Calculated properties

Q: What does HSE06 give for interstitial hydrogen in 2H-moly disulfide?
A: The trap level Et − Ev (+/0) is 0.95 eV, the trap depth Ec − Et (+/0) is 0.49 eV, the trap level Et − Ev (0/-) is 1.19 eV and the trap depth Ec − Et (0/-) is 0.25 eV.

Task: estimate the r²SCAN+rVV10 with HSE06 band edges result for Li on Hg's site in Cu2HgSiTe2Se2 (space group C2).
Answer: trap level Et − Ev (0/-) 0.02 eV and trap depth Ec − Et (0/-) 0.82 eV